1. an α-In2Se3-type monolayer of Ga2SeTe2 (Se-Ga-Te-Ga-Te from the bottom), relaxed from a polar start, fourfold metal below and sixfold above: LDA (remark: not checked against measurements; rough, as the gap is nearly or fully closed; another form is lower than the polar one) vertical centre-to-centre distance between the highest and lowest atoms 6.79 Å, z of the middle anion minus the mean metal z 0.409 Å, P_2D (out of plane, positive upward) -4.41 pC/m, step in the planar-averaged electrostatic potential, upper vacuum minus lower -0.498 V